Calculated properties

r2SCAN+rVV10 gives ruarsite (RuAsS) a net magnetic moment of 0.00 μB/atom.